Relaxed structures from a DFT study of the O vacancy at the threading edge (a-type) dislocation in ZnO (P63mc)

They can include metastable forms and reference structures, such as a clean host or a free molecule. Learned potentials proposed many of the starting structures, and made any amorphous part.

The defect in the dipole's cell (O339Zn340, charge +2), relaxed in r2SCAN:
679
Lattice="27.3351 0 0 1.646 28.0585 -0.0001 0 0 10.4225" pbc="T T T"
Zn 19.634 0.188 0.003
Zn 23.012 0.224 0.004
Zn 21.31 14.048 -0.001
Zn 22.799 16.937 0.015
Zn 16.881 17.354 0.007
Zn 1.438 17.558 0.003
Zn 27.08 20.347 0.03
Zn 15.563 20.372 0.003
Zn 2.869 20.475 0.009
Zn 17.722 22.955 0.011
Zn 28.337 23.135 0.023
Zn 14.325 23.162 0.001
Zn 4.331 23.253 0.001
Zn 19.575 25.548 0.017
Zn 22.96 25.509 0.032
Zn 16.137 25.747 0.002
Zn 26.456 25.727 0.02
Zn 2.56 25.875 0.004
Zn 23.963 20.11 0.067
Zn 18.628 20.185 0.066
Zn 21.178 22.744 0.086
Zn 25.142 23.062 0.161
O 18.143 8.474 1.95
O 24.511 8.471 1.949
O 15.013 8.64 1.946
O 27.649 8.644 1.944
O 3.349 8.892 1.932
O 11.972 8.86 1.937
O 9.126 9.237 1.92
O 6.185 9.28 1.911
O 19.767 11.271 1.95
O 22.873 11.265 1.949
O 25.94 11.443 1.948
O 16.707 11.457 1.948
O 1.607 11.715 1.941
O 13.7 11.7 1.943
O 4.561 12.013 1.926
O 10.749 11.982 1.928
O 7.668 12.131 1.93
O 2.994 14.79 1.945
O 12.309 14.773 1.944
O 6.089 14.932 1.942
O 9.232 14.924 1.941
O 19.637 0.144 1.993
O 16.262 0.233 1.987
O 23.013 0.169 1.994
O 26.453 0.322 1.984
O 12.83 0.44 1.979
O 2.576 0.517 1.978
O 9.401 0.639 1.979
O 6.006 0.665 1.979
O 17.962 2.902 1.972
O 21.325 2.868 1.974
O 24.707 2.924 1.971
O 14.578 3.026 1.97
O 0.803 3.076 1.968
O 11.147 3.246 1.972
O 4.26 3.296 1.971
O 7.703 3.465 1.985
O 19.665 5.618 1.96
O 22.995 5.62 1.96
O 16.334 5.7 1.958
O 26.347 5.709 1.957
O 2.411 5.893 1.955
O 12.972 5.863 1.958
O 5.876 6.21 1.969
O 9.531 6.153 1.969
O 21.324 8.414 1.951
O 21.314 14.061 1.952
O 24.349 14.219 1.953
O 18.293 14.252 1.951
O 15.308 14.547 1.957
O 27.325 14.549 1.955
O 19.874 17.021 1.964
O 22.766 16.965 1.977
O 16.932 17.389 1.98
O 25.691 17.378 1.968
O 1.396 17.586 1.967
O 13.899 17.583 1.961
O 4.5 17.722 1.956
O 10.807 17.717 1.952
O 7.656 17.767 1.952
O 18.799 20.169 2.034
O 23.791 20.155 2.025
O 15.618 20.375 1.972
O 26.993 20.363 1.994
O 2.826 20.477 1.975
O 6.04 20.545 1.963
O 9.264 20.547 1.961
O 12.466 20.484 1.964
O 17.759 22.916 2.007
O 24.825 22.874 2.049
O 14.34 23.14 1.985
O 28.259 23.097 2.003
O 4.305 23.231 1.981
O 7.652 23.283 1.971
O 10.989 23.253 1.973
O 19.599 25.485 2.014
O 22.968 25.451 2.027
O 26.414 25.63 2.005
O 16.153 25.709 1.993
O 2.538 25.831 1.99
O 12.727 25.91 1.98
O 5.957 25.968 1.979
O 9.342 25.995 1.976
O 21.274 22.617 2.087
Zn 19.633 2.042 2.596
Zn 16.24 2.132 2.592
Zn 23.028 2.071 2.596
Zn 26.46 2.217 2.592
Zn 12.811 2.335 2.587
Zn 2.582 2.409 2.588
Zn 9.378 2.539 2.587
Zn 6.017 2.564 2.587
Zn 21.33 4.749 2.588
Zn 17.979 4.783 2.586
Zn 24.692 4.806 2.585
Zn 14.616 4.907 2.582
Zn 0.753 4.955 2.581
Zn 11.197 5.125 2.582
Zn 4.202 5.173 2.583
Zn 7.698 5.374 2.586
Zn 19.715 7.483 2.588
Zn 22.935 7.485 2.588
Zn 16.525 7.557 2.586
Zn 26.135 7.566 2.585
Zn 1.925 7.712 2.579
Zn 13.411 7.693 2.58
Zn 4.928 7.916 2.573
Zn 10.393 7.88 2.577
Zn 18.174 10.321 2.591
Zn 21.318 10.261 2.593
Zn 24.466 10.318 2.591
Zn 15.111 10.491 2.583
Zn 27.544 10.493 2.583
Zn 3.205 10.74 2.569
Zn 12.11 10.711 2.571
Zn 6.147 11.104 2.581
Zn 9.165 11.068 2.584
Zn 19.738 13.096 2.602
Zn 22.886 13.09 2.603
Zn 16.687 13.296 2.589
Zn 25.962 13.28 2.59
Zn 1.597 13.566 2.579
Zn 13.709 13.552 2.58
Zn 4.593 13.849 2.583
Zn 10.716 13.821 2.582
Zn 7.659 13.964 2.587
Zn 21.296 15.846 2.621
Zn 24.412 16.029 2.593
Zn 18.235 16.063 2.593
Zn 15.31 16.396 2.601
Zn 27.319 16.397 2.6
Zn 3.007 16.634 2.594
Zn 12.295 16.62 2.589
Zn 6.096 16.777 2.591
Zn 9.215 16.77 2.589
Zn 17.03 19.244 2.606
Zn 25.576 19.222 2.603
Zn 1.307 19.435 2.61
Zn 13.985 19.437 2.596
Zn 4.463 19.577 2.596
Zn 7.655 19.623 2.591
Zn 10.841 19.573 2.59
Zn 15.975 22.219 2.607
Zn 2.665 22.337 2.609
Zn 12.628 22.345 2.593
Zn 5.997 22.41 2.595
Zn 9.312 22.413 2.591
Zn 21.269 24.6 2.635
Zn 17.81 24.818 2.609
Zn 14.382 25.022 2.6
Zn 28.205 24.982 2.619
Zn 4.288 25.11 2.601
Zn 11.01 25.129 2.595
Zn 7.658 25.158 2.595
Zn 19.572 27.405 2.608
Zn 22.972 27.379 2.614
Zn 26.419 27.539 2.612
Zn 16.138 27.609 2.598
Zn 2.545 27.722 2.6
Zn 12.712 27.802 2.592
Zn 5.973 27.856 2.593
Zn 9.343 27.881 2.593
Zn 19.743 18.709 2.734
Zn 22.868 18.668 2.71
Zn 19.4 21.986 2.662
Zn 23.126 21.955 2.653
Zn 26.639 22.183 2.676
Zn 24.737 24.797 2.66
Zn 7.641 8.394 2.757
O 26.127 7.577 4.549
O 1.915 7.715 4.54
O 13.416 7.692 4.543
O 4.908 7.912 4.527
O 10.402 7.876 4.535
O 15.107 10.487 4.548
O 27.545 10.492 4.547
O 3.211 10.74 4.536
O 12.101 10.707 4.54
O 9.141 11.01 4.533
O 6.166 11.055 4.528
O 1.61 13.559 4.549
O 4.608 13.829 4.542
O 10.697 13.797 4.543
O 7.657 13.94 4.541
O 24.403 16.066 4.55
O 16.243 2.146 4.581
O 19.636 2.054 4.584
O 23.027 2.085 4.584
O 26.455 2.235 4.578
O 12.815 2.349 4.578
O 2.577 2.425 4.577
O 9.383 2.537 4.582
O 6.012 2.561 4.581
O 17.984 4.798 4.567
O 21.33 4.765 4.568
O 24.687 4.825 4.566
O 14.621 4.921 4.566
O 0.747 4.973 4.563
O 11.197 5.137 4.571
O 4.204 5.189 4.57
O 7.704 5.332 4.588
O 19.718 7.497 4.556
O 22.931 7.501 4.555
O 16.531 7.565 4.551
O 7.629 8.069 4.59
O 18.174 10.332 4.553
O 21.317 10.28 4.556
O 24.464 10.332 4.553
O 19.737 13.126 4.561
O 22.885 13.122 4.561
O 16.678 13.298 4.554
O 25.965 13.288 4.553
O 13.695 13.543 4.55
O 21.295 15.908 4.565
O 18.235 16.092 4.553
O 15.302 16.385 4.57
O 27.327 16.388 4.57
O 3.016 16.623 4.56
O 12.283 16.605 4.557
O 6.099 16.765 4.554
O 9.209 16.757 4.553
O 19.896 18.839 4.624
O 22.717 18.807 4.601
O 17.045 19.219 4.57
O 25.57 19.201 4.565
O 1.3 19.427 4.583
O 13.985 19.422 4.57
O 4.458 19.571 4.569
O 7.652 19.618 4.564
O 10.84 19.564 4.564
O 15.995 22.195 4.605
O 2.64 22.338 4.597
O 12.638 22.342 4.582
O 5.988 22.414 4.579
O 9.313 22.415 4.575
O 21.274 24.593 4.635
O 17.823 24.821 4.606
O 24.731 24.774 4.645
O 14.395 25.023 4.591
O 28.187 24.983 4.608
O 4.276 25.118 4.589
O 11.015 25.135 4.582
O 7.654 25.167 4.581
O 19.575 27.413 4.604
O 22.974 27.383 4.608
O 26.413 27.545 4.602
O 16.143 27.62 4.59
O 2.536 27.735 4.589
O 12.718 27.808 4.584
O 5.966 27.865 4.583
O 9.342 27.887 4.582
O 19.428 21.932 4.666
O 23.122 21.899 4.668
O 26.579 22.178 4.656
Zn 9.491 6.18 5.138
Zn 5.932 6.261 5.129
Zn 19.632 0.187 5.215
Zn 23.015 0.215 5.213
Zn 16.252 0.273 5.206
Zn 26.463 0.365 5.205
Zn 12.821 0.472 5.197
Zn 2.583 0.55 5.198
Zn 6.007 0.68 5.194
Zn 9.398 0.654 5.194
Zn 17.958 2.932 5.195
Zn 21.325 2.9 5.197
Zn 24.711 2.958 5.193
Zn 0.81 3.108 5.186
Zn 14.572 3.053 5.188
Zn 4.268 3.325 5.181
Zn 11.14 3.269 5.182
Zn 7.702 3.451 5.184
Zn 19.663 5.633 5.185
Zn 22.997 5.637 5.184
Zn 16.326 5.709 5.177
Zn 26.357 5.722 5.173
Zn 2.435 5.904 5.154
Zn 12.953 5.87 5.16
Zn 21.324 8.416 5.19
Zn 18.14 8.47 5.188
Zn 24.512 8.469 5.187
Zn 15.011 8.626 5.182
Zn 27.649 8.631 5.18
Zn 11.977 8.848 5.176
Zn 3.339 8.884 5.173
Zn 6.192 9.237 5.182
Zn 9.103 9.184 5.189
Zn 19.759 11.263 5.2
Zn 22.877 11.259 5.2
Zn 16.69 11.436 5.192
Zn 25.954 11.426 5.192
Zn 1.621 11.695 5.181
Zn 13.685 11.678 5.183
Zn 4.579 11.987 5.178
Zn 10.728 11.951 5.179
Zn 7.667 12.108 5.187
Zn 21.312 14.051 5.223
Zn 18.258 14.229 5.208
Zn 24.377 14.204 5.206
Zn 15.273 14.515 5.194
Zn 27.36 14.517 5.194
Zn 12.28 14.748 5.189
Zn 3.021 14.766 5.191
Zn 6.099 14.916 5.191
Zn 9.222 14.909 5.19
Zn 22.812 16.914 5.218
Zn 25.75 17.341 5.227
Zn 16.87 17.357 5.221
Zn 1.434 17.564 5.212
Zn 13.859 17.563 5.206
Zn 4.519 17.712 5.202
Zn 10.79 17.707 5.199
Zn 7.657 17.761 5.198
Zn 18.576 20.212 5.243
Zn 24.028 20.184 5.227
Zn 27.043 20.335 5.243
Zn 15.565 20.363 5.223
Zn 2.851 20.477 5.216
Zn 6.048 20.549 5.204
Zn 12.444 20.484 5.206
Zn 9.26 20.551 5.201
Zn 28.277 23.124 5.244
Zn 4.312 23.249 5.212
Zn 14.328 23.159 5.216
Zn 7.653 23.298 5.203
Zn 10.985 23.268 5.204
Zn 19.583 25.538 5.233
Zn 22.96 25.514 5.248
Zn 16.139 25.748 5.214
Zn 26.432 25.681 5.241
Zn 2.548 25.865 5.216
Zn 12.721 25.933 5.203
Zn 5.962 25.99 5.203
Zn 9.341 26.013 5.2
Zn 19.811 16.948 5.251
Zn 21.26 22.717 5.257
Zn 24.818 22.926 5.291
Zn 17.723 22.974 5.25
Zn 21.32 19.639 5.596
O 3.35 8.89 7.142
O 11.971 8.858 7.147
O 9.125 9.235 7.131
O 6.185 9.278 7.122
O 4.563 12.01 7.136
O 10.748 11.979 7.139
O 7.668 12.13 7.14
O 22.809 16.913 7.149
O 16.259 0.241 7.198
O 19.637 0.154 7.205
O 23.011 0.178 7.204
O 26.454 0.326 7.195
O 12.828 0.443 7.19
O 2.576 0.518 7.189
O 9.401 0.64 7.19
O 6.006 0.666 7.189
O 17.961 2.907 7.183
O 21.325 2.873 7.184
O 24.707 2.927 7.182
O 14.577 3.029 7.181
O 0.803 3.077 7.179
O 11.146 3.246 7.183
O 4.26 3.295 7.182
O 7.703 3.465 7.196
O 19.665 5.621 7.171
O 22.995 5.623 7.17
O 16.334 5.701 7.169
O 26.348 5.71 7.168
O 2.412 5.893 7.165
O 12.971 5.863 7.169
O 5.876 6.21 7.18
O 9.531 6.153 7.18
O 21.324 8.418 7.162
O 18.143 8.477 7.161
O 24.511 8.473 7.16
O 15.012 8.639 7.157
O 27.65 8.641 7.155
O 19.767 11.278 7.161
O 22.872 11.271 7.161
O 25.944 11.438 7.157
O 16.704 11.453 7.16
O 1.611 11.71 7.152
O 13.697 11.695 7.153
O 21.314 14.079 7.171
O 18.278 14.249 7.168
O 24.364 14.212 7.163
O 15.298 14.537 7.165
O 27.337 14.537 7.165
O 3 14.785 7.155
O 12.303 14.769 7.154
O 6.091 14.93 7.152
O 9.231 14.923 7.151
O 19.828 16.979 7.187
O 16.901 17.376 7.191
O 25.725 17.362 7.197
O 1.415 17.579 7.176
O 13.88 17.577 7.172
O 4.508 17.721 7.166
O 10.8 17.717 7.163
O 7.657 17.767 7.162
O 18.583 20.188 7.196
O 24.038 20.153 7.177
O 15.563 20.37 7.187
O 27.053 20.352 7.203
O 2.85 20.478 7.181
O 6.047 20.547 7.172
O 12.444 20.487 7.172
O 9.259 20.55 7.17
O 21.252 22.685 7.242
O 17.745 22.939 7.229
O 14.337 23.142 7.196
O 28.256 23.099 7.22
O 4.305 23.233 7.191
O 7.652 23.285 7.182
O 10.987 23.255 7.184
O 19.594 25.504 7.228
O 22.962 25.472 7.243
O 26.412 25.635 7.23
O 16.152 25.716 7.204
O 2.536 25.831 7.202
O 12.728 25.911 7.191
O 5.957 25.969 7.19
O 9.342 25.996 7.187
O 24.78 22.874 7.282
O 21.338 19.825 7.446
Zn 19.634 2.049 7.807
Zn 16.239 2.137 7.803
Zn 23.028 2.076 7.806
Zn 26.46 2.219 7.802
Zn 12.811 2.337 7.799
Zn 2.582 2.41 7.798
Zn 9.378 2.539 7.798
Zn 6.017 2.564 7.798
Zn 17.979 4.786 7.797
Zn 21.33 4.753 7.798
Zn 24.691 4.809 7.796
Zn 14.615 4.909 7.793
Zn 0.753 4.956 7.792
Zn 11.196 5.125 7.794
Zn 4.202 5.172 7.794
Zn 7.698 5.373 7.797
Zn 19.716 7.486 7.799
Zn 22.934 7.488 7.798
Zn 16.526 7.559 7.797
Zn 26.134 7.567 7.795
Zn 1.926 7.711 7.79
Zn 13.41 7.692 7.792
Zn 4.928 7.914 7.785
Zn 10.393 7.879 7.789
Zn 18.176 10.324 7.802
Zn 21.317 10.266 7.803
Zn 24.465 10.321 7.801
Zn 15.109 10.488 7.796
Zn 27.546 10.489 7.794
Zn 3.208 10.736 7.781
Zn 12.108 10.708 7.783
Zn 6.148 11.102 7.792
Zn 9.164 11.066 7.795
Zn 19.739 13.108 7.81
Zn 22.885 13.101 7.809
Zn 16.678 13.29 7.804
Zn 25.969 13.273 7.802
Zn 13.701 13.546 7.792
Zn 1.607 13.559 7.793
Zn 4.597 13.845 7.794
Zn 10.711 13.817 7.793
Zn 7.659 13.961 7.799
Zn 21.307 15.882 7.846
Zn 24.427 16.022 7.831
Zn 18.21 16.059 7.84
Zn 15.289 16.384 7.808
Zn 27.345 16.382 7.812
Zn 3.021 16.628 7.805
Zn 12.282 16.613 7.801
Zn 6.101 16.773 7.802
Zn 9.211 16.767 7.801
Zn 22.941 18.68 7.813
Zn 19.709 18.754 7.847
Zn 1.343 19.428 7.823
Zn 13.949 19.429 7.812
Zn 4.476 19.574 7.808
Zn 7.655 19.622 7.803
Zn 10.829 19.571 7.803
Zn 19.403 21.936 7.791
Zn 23.08 21.852 7.769
Zn 15.975 22.206 7.807
Zn 26.593 22.178 7.799
Zn 2.659 22.335 7.808
Zn 12.627 22.345 7.802
Zn 5.996 22.412 7.803
Zn 9.311 22.414 7.801
Zn 21.264 24.599 7.841
Zn 17.811 24.828 7.828
Zn 24.728 24.775 7.837
Zn 14.384 25.023 7.811
Zn 28.201 24.979 7.827
Zn 4.287 25.11 7.81
Zn 11.011 25.13 7.805
Zn 7.657 25.16 7.805
Zn 19.571 27.416 7.818
Zn 22.972 27.388 7.826
Zn 26.417 27.543 7.812
Zn 16.137 27.613 7.809
Zn 2.543 27.723 7.808
Zn 12.712 27.802 7.803
Zn 5.973 27.857 7.803
Zn 9.343 27.881 7.804
Zn 16.971 19.228 7.854
Zn 25.642 19.21 7.865
Zn 7.641 8.391 7.966
Zn 21.404 20.103 9.536
O 4.909 7.913 9.74
O 10.402 7.876 9.747
O 3.211 10.741 9.748
O 9.142 11.01 9.745
O 6.167 11.055 9.74
O 16.242 2.148 9.792
O 19.636 2.054 9.796
O 23.025 2.09 9.795
O 26.457 2.243 9.789
O 12.814 2.349 9.79
O 2.579 2.428 9.788
O 9.383 2.538 9.793
O 6.013 2.563 9.793
O 17.984 4.798 9.779
O 21.329 4.767 9.779
O 24.687 4.827 9.777
O 14.621 4.922 9.777
O 0.748 4.976 9.774
O 11.197 5.138 9.782
O 4.205 5.19 9.781
O 7.704 5.333 9.799
O 19.717 7.496 9.767
O 22.931 7.5 9.766
O 16.53 7.565 9.762
O 26.127 7.576 9.76
O 1.916 7.716 9.751
O 13.417 7.694 9.756
O 7.63 8.069 9.8
O 18.173 10.331 9.764
O 21.315 10.277 9.766
O 24.465 10.329 9.764
O 15.111 10.491 9.762
O 27.547 10.491 9.759
O 12.103 10.708 9.751
O 19.736 13.12 9.769
O 22.884 13.113 9.769
O 16.69 13.309 9.77
O 25.969 13.282 9.767
O 13.699 13.543 9.763
O 1.61 13.56 9.763
O 4.61 13.828 9.753
O 10.699 13.796 9.754
O 7.659 13.939 9.753
O 21.297 15.9 9.792
O 24.399 16.049 9.789
O 18.279 16.121 9.799
O 15.312 16.384 9.78
O 27.328 16.39 9.783
O 3.019 16.621 9.772
O 12.288 16.604 9.77
O 6.102 16.763 9.766
O 9.212 16.755 9.765
O 22.801 18.724 9.763
O 19.933 18.907 9.811
O 17.056 19.227 9.83
O 25.585 19.238 9.842
O 1.322 19.422 9.799
O 13.985 19.42 9.788
O 4.47 19.567 9.782
O 7.658 19.616 9.776
O 10.842 19.563 9.778
O 22.695 21.582 9.766
O 19.411 21.917 9.833
O 15.984 22.199 9.81
O 26.659 22.176 9.814
O 2.672 22.332 9.801
O 12.637 22.341 9.793
O 5.998 22.412 9.789
O 9.315 22.414 9.786
O 17.82 24.818 9.828
O 24.739 24.777 9.848
O 14.393 25.026 9.803
O 28.195 24.992 9.822
O 4.281 25.121 9.8
O 11.015 25.136 9.793
O 7.656 25.168 9.792
O 19.574 27.42 9.815
O 22.977 27.379 9.825
O 16.143 27.62 9.802
O 26.415 27.57 9.806
O 2.538 27.743 9.799
O 12.717 27.81 9.795
O 5.968 27.867 9.794
O 9.343 27.889 9.793
O 21.268 24.597 9.862
Zn 9.491 6.18 10.35
Zn 5.933 6.261 10.34
Zn 16.249 0.276 10.417
Zn 26.469 0.378 10.417
Zn 12.82 0.472 10.409
Zn 2.586 0.554 10.409
Zn 6.008 0.682 10.406
Zn 9.398 0.655 10.405
Zn 17.958 2.932 10.406
Zn 21.323 2.904 10.409
Zn 24.71 2.96 10.404
Zn 0.813 3.112 10.398
Zn 14.571 3.055 10.399
Zn 4.269 3.326 10.393
Zn 11.14 3.27 10.394
Zn 7.702 3.452 10.396
Zn 19.662 5.634 10.397
Zn 22.997 5.637 10.395
Zn 16.326 5.71 10.388
Zn 26.357 5.722 10.385
Zn 2.437 5.905 10.365
Zn 12.953 5.871 10.372
Zn 21.323 8.413 10.401
Zn 18.139 8.47 10.399
Zn 24.512 8.466 10.398
Zn 15.012 8.628 10.393
Zn 27.65 8.63 10.393
Zn 11.977 8.848 10.388
Zn 3.34 8.885 10.385
Zn 6.193 9.237 10.393
Zn 9.103 9.184 10.401
Zn 19.759 11.262 10.41
Zn 22.876 11.253 10.41
Zn 16.695 11.444 10.402
Zn 25.955 11.421 10.404
Zn 1.62 11.695 10.393
Zn 13.686 11.678 10.395
Zn 4.58 11.986 10.39
Zn 10.729 11.95 10.391
Zn 7.668 12.108 10.399
Zn 18.276 14.249 10.41
Zn 24.375 14.19 10.415
Zn 15.276 14.515 10.408
Zn 27.357 14.518 10.406
Zn 12.282 14.746 10.402
Zn 3.023 14.764 10.404
Zn 6.101 14.914 10.403
Zn 9.224 14.908 10.403
Zn 19.871 17.058 10.421
Zn 25.741 17.344 10.415
Zn 13.865 17.559 10.417
Zn 4.523 17.708 10.415
Zn 10.793 17.706 10.411
Zn 7.66 17.759 10.41
Zn 6.056 20.548 10.417
Zn 12.444 20.485 10.419
Zn 9.262 20.551 10.415
Zn 7.659 23.299 10.414
Zn 10.986 23.268 10.414
Zn 12.72 25.935 10.414
Zn 5.966 25.994 10.414
Zn 9.342 26.015 10.411
